{"formula": "Ti-Zn-In compound Ti6ZnIn", "sg": "Pm-3", "xc": "r2SCAN", "stiffness matrix element C11 [GPa]": 216, "stiffness matrix element C12 [GPa]": 54.5, "stiffness matrix element C44 [GPa]": 61.5}
{"formula": "Ti-Rh-Pd-Pt compound TiRhPdPt", "sg": "Pmmm", "xc": "r2SCAN", "stiffness matrix element C44 [GPa]": 143, "stiffness matrix element C55 [GPa]": 139, "stiffness matrix element C66 [GPa]": 140}